With DFT-PBEsol, we obtain for a H atom occupying an O lattice site (HO) (site 2 of 3) in MoO5Zr (C2/c) (1 in 20) a net magnetic moment of the simulation cell (spin only) of 1 Bohr magnetons. Calculations on a neutral As monovacancy (VAs) (site 4 of 5) in As5B6Sb (Pm) (48-atom cell) with r2SCAN+D3(BJ)-ATM yield a net magnetic moment of the simulation cell (spin only) of 1 Bohr magnetons and a largest local spin magnetic moment μ_spin of 0.254 Bohr magnetons. With DFT-r2SCAN, we obtain for neutral antisite Ni on the Ag sublattice (NiAg) in AgAl4CoNi2 (P4/mmm) (32-atom cell) (remark: doubtful) a net magnetic moment of the simulation cell (spin only) of 5.289 Bohr magnetons. With r2SCAN+D4, we obtain for a neutral Mg monovacancy (VMg) (site 2 of 2) in ordered Mg0.375Cd0.375Zn0.25Se (P-4) (32-atom cell) (remark: doubtful: the moment doesn't fit the electron count, so bands are partly filled on this k-mesh) a net magnetic moment of the simulation cell (spin only) of 1.876 Bohr magnetons and a largest local spin magnetic moment μ_spin of 0.281 Bohr magnetons. Calculations on Se substituting for Br (next to 1 Ca and 2 Pb) in a sheet of Ca2PbBr6 (1 in 18) with DFT-r2SCAN yield a net magnetic moment of the simulation cell (spin only) of 1 Bohr magnetons and a largest local spin magnetic moment μ_spin of 0.487 Bohr magnetons. With DFT-r2SCAN, we obtain for a neutral Bi monovacancy (VBi) (site 3 of 4) in Bi4CdGa4S (Cm) (30-atom cell) (remark: doubtful) a net magnetic moment of the simulation cell (spin only) of 0.333 Bohr magnetons and a largest local spin magnetic moment μ_spin of 0.029 Bohr magnetons. With r2SCAN+D3(BJ), we obtain for a neutral H interstitial (H_i) in ordered Ga0.875Al0.125P (Pm) (32-atom cell) a net magnetic moment of the simulation cell (spin only) of 1 Bohr magnetons and a largest local spin magnetic moment μ_spin of 0.077 Bohr magnetons. With r2SCAN+D3(BJ)-ATM, we obtain for a P atom occupying a Te lattice site (PTe) in Ba6S5Te (C2/m) (1 in 4) a net magnetic moment of the simulation cell (spin only) of 1 Bohr magnetons and a largest local spin magnetic moment μ_spin of 0.714 Bohr magnetons. With r2SCAN-L, we obtain for a neutral Ga vacancy (site 1 of 2) in Ga3AlB4N8 (Cm) (32-atom cell) (remark: doubtful: the moment doesn't fit the electron count, so bands are partly filled on this k-mesh) a net magnetic moment of the simulation cell (spin only) of 1.733 Bohr magnetons and a largest local spin magnetic moment μ_spin of 0.536 Bohr magnetons. Calculations on an Al atom occupying a Pt lattice site (AlPt) in CuAu-I-type MnPt (1 in 16) with DFT-HSE06 yield a net magnetic moment of the simulation cell (spin only) of 0.000 Bohr magnetons. Calculations on a vanadium atom occupying a Zn lattice site in ordered Hg0.75Zn0.25Te (R3m) (1 in 4) with DFT (LDA) yield a net magnetic moment of the simulation cell (spin only) of 2.926 Bohr magnetons and a largest local spin magnetic moment μ_spin of 3.028 Bohr magnetons. Calculations on a Sb atom occupying a Se lattice site (SbSe) in NaSe (P63/mmc) (1 in 16) with mBEEF yield a net magnetic moment of the simulation cell (spin only) of 1 Bohr magnetons and a largest local spin magnetic moment μ_spin of 0.271 Bohr magnetons.